{"compound": "the gas-phase ion-pair formation e⁻ + Ti(CH2SiMe3)Cl3 → Ti(CH2SiMe3)Cl2⁺ (rearranged) + Cl⁻ + e⁻", "method": "ωB97M-V//ωB97X-D3(BJ)", "remark": "not checked against measurements", "thermochemical threshold energy at 0 K [eV]": 7.37}
{"compound": "the gas-phase dissociative electron attachment e⁻ + ZrCl(NH2) → ZrCl⁻ + NH2", "method": "ωB97M-V//ωB97X-D3(BJ)", "remark": "not checked against measurements; a ground state's spin is unsure", "thermochemical threshold energy at 0 K [eV]": 3.33}
{"compound": "gas-phase dissociative electron attachment e⁻ + RhCp2 → RhCp + Cp⁻", "method": "PBE0-D3(BJ)//ωB97X-D3(BJ)", "remark": "not checked against measurements", "thermochemical threshold energy at 0 K [eV]": 1.98}
{"compound": "gas-phase dissociative ionization e⁻ + SiMe(SiH3) → SiMe⁺ + SiH3 + 2 e⁻", "method": "r²SCAN-D4//ωB97X-D3(BJ)", "remark": "not checked against measurements", "thermochemical threshold energy at 0 K [eV]": 9.57}